First-principles data

Calculations on tetragonal Ti2PdSb3 in P-4m2 (keeping the Hf2PdSb3 lattice) with PBEsol yield a lowest q = 0 optical phonon frequency ν_opt (minus sign if imaginary) of 43.39 1/cm.

With HSE06, we obtain for tetragonal Pt5InAl4 in P4/mmm a lowest q = 0 optical phonon frequency ν_opt (minus sign if imaginary) of 18.47 1/cm.